First-principles data

When WOI3 (space group P42/mnm) is calculated with r2SCAN+U+rVV10 shifted to the HSE06 gap, the ordinary-ray index of refraction at a wavelength of 589 nm is 2.84 and the c-axis refractive index at 589 nm is 3.35.
We ran r2SCAN on Y4Cu2ZnGa (space group R-3m) and found that its G-modulus is 36.7 GPa, its Young's modulus E is 93.9 GPa, its negative ratio of transverse to axial strain is 0.28, its volumetric mass density is 5.86 g cm⁻³, its bulk modulus is 70.8 GPa and its elastic anisotropy index Aᵁ is 0.16.
We ran r2SCAN on Sc5Au6Al (space group Immm) and found that its ħω_p (intraband, unscreened) is 3.66 eV, its smallest principal Drude plasma energy ħω_p is 3.10 eV, its energy of the lowest-lying plasmon is 12.14 eV, its negative of the ratio of the real to the imaginary part of the permittivity at 633 nm is 0.25, its percentage of solar radiation absorbed by an opaque slab is 41 % and its visible light transmittance of a 10 nm film is 42 %.
We ran r2SCAN on ScAgGa (space group C2/m) and found that its width of the photon-energy range with hyperbolic dispersion is 0.00 eV and its average imaginary part of the interband relative permittivity (800–2500 nm) is 35.
We ran r2SCAN on Hf2Zr3N4 (space group P-3m1) and found that its enthalpy of formation is -1.73 eV per atom.
We ran r2SCAN on Ba2Pt6InAl (space group R-3m) and found that its CIELAB lightness L* is 77, its redness (a*) is 1, its CIELAB b* (+ yellow, − blue) is -1 and its CIELAB chroma is 1.
We ran r2SCAN on ScNi2Al4 (space group Pnma) and found that its CIELAB lightness L* is 74, its redness (a*) is 1, its CIELAB b* (+ yellow, − blue) is -3 and its CIELAB chroma is 3.
We ran r2SCAN on Mg3In3Sn2 (space group Pmmm) and found that its volume is 23.9 A^3/atom.
We ran r2SCAN on Ta2Mo (space group I4/mmm) and found that its wavelength of the reflectance dip is 480 nm and its reflectance at the dip is 50 %.
We ran r2SCAN on Rh3PtBi4 (space group P2/m) and found that its imaginary dielectric function ε2 (interband only) at 3 eV is 14 and its imaginary dielectric function ε2 (interband only) at 5 eV is 7.0.
We ran r2SCAN on AgMg2GaS4 (space group I-42m) and found that its r2SCAN-calculated gap in the absence of spin-orbit effects is 2.62 eV.
We ran r2SCAN+rVV10 on C26H28N6 (space group P-1) and found that its enthalpy of formation is -0.01 eV per atom.
When MgNiPt2 (space group P4/mmm) is calculated with r2SCAN, the DOS at the Fermi level is 0.51 per eV per atom.
We ran r2SCAN on AgGaAl5 (space group P4/mmm) and found that its imaginary dielectric function ε2 (interband only) at 0.5 eV is 132, its imaginary dielectric function ε2 (interband only) at 0.75 eV is 80, its imaginary dielectric function ε2 (interband only) at 1 eV is 43, its imaginary dielectric function ε2 (interband only) at 1.25 eV is 33, its imaginary dielectric function ε2 (interband only) at 1.5 eV is 26 and its imaginary dielectric function ε2 (interband only) at 2 eV is 31.
We ran r2SCAN on Ca2Rh3Ga5 (space group Ibam) and found that its imaginary dielectric function ε2 (interband only) at 0.5 eV is 85, its imaginary dielectric function ε2 (interband only) at 0.75 eV is 43, its imaginary dielectric function ε2 (interband only) at 1 eV is 27, its imaginary dielectric function ε2 (interband only) at 1.25 eV is 23, its imaginary dielectric function ε2 (interband only) at 1.5 eV is 23 and its imaginary dielectric function ε2 (interband only) at 2 eV is 17.
We ran r2SCAN on Cr3Al9Si (space group P63/mmc) and found that its DOS at the Fermi level is 0.34 per eV per atom.